Calculated properties

Li7TaO6 [R3] (+1.2% uniaxial strain along [0001]) was studied in r²SCAN, where its volume equals 9.2 Å³/atom. KInO₂ [R-3m] was studied in PBEsol+D4 (remark: without LO-TO splitting), where its highest zone-center phonon equals 474 cm-1. Within r²SCAN+D3(BJ)+SOC, W₄Mo₃ [R-3m] is found to have a computed band gap of 0.00 eV. Within HISS, HfTa₂ [P6/mmm] is found to have a density of states within about 0.2 eV of the Fermi level of 0.511 states/eV per atom and a mean Fermi velocity of 5.605 10⁵ m/s. PdAuIn₂ [P-3m1] (-1.5% biaxial strain in the (0001) plane) was studied in HSE06 (remark: without LO-TO splitting), where its highest zone-center phonon equals 183 cm-1. Within r²SCAN, RbCd2BO3Br2 [R32] (on the lattice of RbZn2BO3Br2) (remark: without LO-TO splitting) is found to have a highest zone-center phonon of 1320 cm-1. SrAg2S2 [I4/mmm] was studied in WC, where its formation energy equals -0.84 eV/atom. Within GAM, Na₂NiSnTe₄ [I-4] (remark: doubtful: it relaxed to a cell whose proportions differ from the given one's by over 8%) is found to have a formation energy of -0.28 eV/atom.